Formula, Space group, System, Method, Remark, Result
"H2S at the H-terminated 4H-SiC(0001) surface, one H atom per topmost Si", -, "molecular adsorption, coverage 1.02 nm⁻²", r²SCAN+rVV10, -, sum of the net atomic Bader charges over the adsorbate 0.00 e; change in vacuum level on adsorption 0.37 eV
InGaZnO4, No. 10, "oxygen divacancy (V_O–V_O), ordered cations, at the O sites with nearest neighbours 3 In + 1 Zn (d_avg = 2.12 Å) and 3 In + 1 Zn (d_avg = 2.12 Å), spin moment 1 μB in the +1 charge state and 0 μB in the 0 charge state, with the 0 state in a metastable geometry", HISS, one charge is never the lowest (negative U), mass-weighted atomic displacement between the relaxed +1 and 0 charge states 7.40 amu^½ Å; maximum ionic displacement between the +1 and 0 charge states 0.49 angstrom
[Ru(H2O)6]²⁺(aq) + NH3(aq) ⇌ [Ru(NH3)(H2O)5]²⁺(aq) + H2O, -, -, ωB97M-V/SMD//B3LYP-D4 with 12 explicit outer waters plus a DLPNO-CCSD(T) correction found without them, the same calculation in ωB97M-V/SMD missed its lab check; the method's mean absolute error on like measurements is 2.3 log units; a structure keeps a stray imaginary mode, decadic logarithm of the complexation constant at 25 °C 9.7
the reaction NH3* + O* → NH2* + OH* on Si-terminated hexagonal MoSi2(10-11), -, -, optB88-vdW//rev-vdW-DF2, the same calculation in rev-vdW-DF2 missed its lab check; a lower minimum lies just before the saddle; the top lies below the separated reactants or products, activation energy relative to the separately adsorbed reactants -0.02 eV
amorphous In-Zn oxide (In:Zn = 1:1), -, "Zn atom (bonded to 4 O at 1.94 to 2.02 Å), defect-free, quenched sample 4", r²SCAN with semicore states, such values missed their lab check; a learned potential made the glass, zinc-67 quadrupolar coupling C_Q -15.2 MHz
H/Si(100)-(2×1) at one H per dimer atom, -, "(1,3-cyclohexadiene)(p-cymene)ruthenium adsorbed, 1.18 nm² of surface per supercell", r²SCAN+rVV10, crowded by its periodic images, shortest H–H distance between the molecule and the surface 2.16 angstrom
α-Al2O3, No. 167, "Al-site Mg next to Al-site C (Mg_Al–C_Al), charge 0, C1 symmetry, local vibrational mode: the 2nd highest of 3", r2SCAN, "its lab check passed, but had no case like this", harmonic isotope shift ν(¹³C) − ν(¹²C) for substitution of the defect C atom -39.3 cm⁻¹
OH-terminated amorphous SiO2 (4.1 OH nm⁻²), -, "band of the rock of CH3 bonded to N (the lower in wavenumber of 2 such; 4 modes per cell) at the reacting site after the step O-H* + Hf(NEtMe)4 → O-Hf(NEtMe)3* + HNEtMe, computational cell 1.5 nm² in area", rev-vdW-DF2, "such values missed their lab check in r2SCAN+rVV10; one small patch, and a learned potential made the glass; the product may have lower forms", intensity-weighted harmonic frequency ΣI_iω_i/ΣI_i 1102 cm⁻¹
"monoclinic (P21/c) ZrO2 with Gd on 6.25% of the cation sites, Ce on 3.12% of the cation sites and compensating vacancies on 1.56% of the O sites", -, "stress-free, one quasi-random Zr29Gd2CeO63 cell", r2SCAN, not checked against measurements; 4f levels left out, computed E_gap (counting any defect levels) 2.09 eV
gaseous TaMe2⁺, -, "triplet, cation of: dimethyltantalum", ωB97X-D3(BJ), -, ZPE correction 1.858 eV
IrGe, No. 62, "r2SCAN cell and atomic positions, with c > a > b", LAK + Boltzmann transport with a constant mean free path, the same calculation in r2SCAN missed its lab check; so anisotropic that a polycrystal's value can lie far from the mean, "ordinary Hall coefficient for B ∥ a and ωcτ ≪ 1 at 295 K (RH < 0 for electrons) 1.52 ×10⁻¹⁰ m³/C; normal Hall coefficient at 295 K (low field along b, negative for n-type conduction) 1.41 ×10⁻¹⁰ m³/C; weak-field ordinary Hall constant at 295 K for a c-axis field (positive if hole-like) 2.16 ×10⁻¹⁰ m³/C; ordinary ⟨RH⟩ (295 K, B → 0, orientation average) 1.70 ×10⁻¹⁰ m³/C"
Al6Re, No. 63, "(010) single crystal, in-plane transport perpendicular to [100], fully diffuse surface scattering (p = 0)", r²SCAN + a Boltzmann size-effect model, not checked against measurements; its bulk resistivity comes from a calculation that missed its lab check, square-wire resistivity at 295 K and 5 nm linewidth 82.6 micro-ohm cm; square-wire resistivity at 295 K and 10 nm linewidth 62.4 micro-ohm cm; square-wire resistivity at 295 K and 20 nm linewidth 52.0 micro-ohm cm
zinc-blende AlP, F-43m, "Si on Al's site, charge +1, no free-carrier scattering, 1e20 defects/cm³", HSE06 (partly with r²SCAN force constants) + T-matrix and Boltzmann transport, the same calculation in r2SCAN missed its lab check on dopants that give free carriers, mode-averaged phonon scattering rate at 1 THz due solely to defect-induced mass disorder 5.7e-05 ns⁻¹; mode-averaged phonon scattering rate at 1.5 THz due solely to defect-induced mass disorder 0.00032 ns⁻¹; mode-averaged phonon scattering rate at 2 THz due solely to defect-induced mass disorder 0.0012 ns⁻¹; mode-averaged phonon scattering rate at 3 THz due solely to defect-induced mass disorder 0.011 ns⁻¹; mode-averaged phonon scattering rate at 4 THz due solely to defect-induced mass disorder 0.065 ns⁻¹; mode-averaged phonon scattering rate at 6 THz due solely to defect-induced mass disorder 0.11 ns⁻¹
"hydroxylated monoclinic HfO2(-111), with 2.3 terminal OH and 2.3 bridging OH per nm²", -, "C atom (in C3H9Si; bonded to 3 H and Si; one of 3 alike) of the adsorbed product of the step O-H* + SiMe3Cl → O-SiMe3* + HCl, coverage 0.76 per nm²", PBEsol ΔSCF on r²SCAN+rVV10 geometries, not checked against measurements; the product may have lower forms, C 1s core-electron binding energy shift (ΔCEBE) from the C site with 3 H and one Si as bonded neighbours in an isolated SiMe3Cl molecule -1.08 eV
the reaction Ni(acac)* → Ni* + acac* on Al/Ni-terminated NiAl(110) precovered with 12.8 Al per nm², -, "0.94 nm² cell, acac: acetylacetonate", harmonic transition-state theory on RPBE//rev-vdW-DF2, an adsorbed state may be short-lived, log₁₀ of the forward rate constant kf (s⁻¹) at 200 °C 12.2; log₁₀ of the forward rate constant kf (s⁻¹) at 300 °C 12.3; log₁₀ of the forward rate constant kf (s⁻¹) at 400 °C 12.4
C54 TiSi2, -, Si-site B (B_Si), RPBE, not checked against measurements, "P_min, lowest principal value of the elastic dipole tensor Pij (P > 0 for expansion) -7.2 eV; middle principal value of the elastic dipole tensor Pij (positive = expands the crystal) -4.6 eV; largest eigenvalue of the defect force-dipole tensor (positive when the defect expands the lattice) -4.2 eV"
(0001) surface of ruthenium with every fcc hollow occupied by one hydrogen atom, -, "C atom (in C6H19N2Si, which has no bond to the surface; bonded to 3 H and Si; C-Si 1.87 Å) of reacted SiMe2(NMe2)2 (turned into C6H19N2Si (with H from the slab, with no bond to the surface)), coverage 0.99 × 10¹⁴ cm⁻²", r²SCAN ΔSCF on r²SCAN+rVV10 geometries, not checked against measurements; other products may be lower, "initial-state part of the C 1s shift (relative to C bonded to 3 H and Si in gaseous SiMe2(NMe2)2, after adding the adsorbate-free surface's work function) 3.03 eV"
aqueous Si–H oxidation of SiH2F-H with H2O2 as the oxidant, -, multistep oxidation in 1 M etchant with 3 extra explicit solvent waters, ωB97M-V/C-PCM//B3LYP-D4, this method missed its lab check, "free energy of the pre-reaction complex with respect to the isolated reactants at 25 °C 25.2 kJ mol⁻¹; Gibbs energy change from the separated reactants to the first intermediate (adduct) at 25 °C 16.6 kJ mol⁻¹; Gibbs free energy change from the isolated reactants to the second transition state (involving 2 H transfers) at 25 °C 56.1 kJ mol⁻¹; ΔG of the second intermediate vs. separated reactants (adduct, 25 °C) 44.7 kJ mol⁻¹; Gibbs energy of the third transition state relative to the separated reactants (Si-O forms, H-O forms, Si-H breaks and O-O breaks, 25 °C) 101.4 kJ/mol; Gibbs free energy of the product complex relative to the separated reactants at 25 °C -431.4 kJ mol⁻¹"
dissociative ionization of gaseous B(SiCl3)Cl2 into B(SiCl3)Cl + Cl⁺ + 2 e⁻ by electron impact, -, -, B2GP-PLYP-D3(BJ)//ωB97X-D3(BJ), not checked against measurements, thermochemical threshold Eth(0 K) 17.91 eV
borophosphosilicate glass (BPSG) with 3 B and 2 P atoms per 14 Si atoms (Si28B6P4O75 cell), -, "one NH3 molecule, static, min.-energy site, 1 cell, d(center–nearest atom) = 2.04 Å in pristine glass, min. contact d(N···B) = 1.61 Å", r²SCAN+rVV10, the glass is a bond-switching model, highest harmonic frequency from the guest-only partial Hessian 3490 cm⁻¹; harmonic wavenumber ν̃ of the 2nd highest guest mode in a rigid glass matrix 3410 cm⁻¹; 3rd highest harmonic vibrational wavenumber of the guest in the rigid glass 3230 cm⁻¹; 4th highest harmonic frequency of the guest (host atoms fixed) 1650 cm⁻¹; 5th highest harmonic frequency of the guest (host atoms fixed) 1600 cm⁻¹; 6th highest harmonic frequency of the guest (host atoms fixed) 1370 cm⁻¹
two-atom system of uncharged Br and Xe in free space, -, for the lowest-energy unrestricted determinant found, scalar-relativistic LDA, unlike r2SCAN's, net number of unpaired electrons at 0.5 Å 3
amorphous 1:3:2 indium-gallium-zinc oxide, -, "O atom (bonded to 2 Ga; 3.53 Å from the defect) at interstitial H (charge -1; as H on metal; nearest metals Ga at 1.6 Å, Ga at 2.5 Å, Zn at 2.8 Å, Zn at 2.9 Å and Zn at 3.4 Å)", HSE06 on r²SCAN geometries, "such values missed their lab check; a learned potential made the glass; usually not the lowest form at this charge; includes a lasting rearrangement of the glass; the sign means little, as η is near 1", ¹⁷O QCC (C_Q) -5.47 MHz
"Cu/Cu(100), single adatom at a close-packed step with alternating Cu and Ag edge atoms", -, -, transition-state theory on PBEsol with r²SCAN+rVV10's prefactor, "the same calculation in r2SCAN+rVV10 missed its lab check on barriers; the adatom is metastable, as it's lower once it enters or rearranges the surface; the added element's arrangement is assumed", Γ_hop per path on the terrace at 25 °C 84 s⁻¹; Γ_hop per path on the terrace at 100 °C 12000 s⁻¹; Γ_hop per path on the terrace at 250 °C 3.2e+06 s⁻¹; Γ_hop per path on the terrace at 400 °C 7.1e+07 s⁻¹
gas-phase dissociative electron attachment e⁻ + MoO(Me-amd)2 → Mo(Me-amd)2⁻ (rearranged) + O, -, "Me-amd: N,N'-dimethylacetamidinato", r²SCAN-D4//ωB97X-D3(BJ), not checked against measurements, thermochemical threshold Eth(0 K) 7.49 eV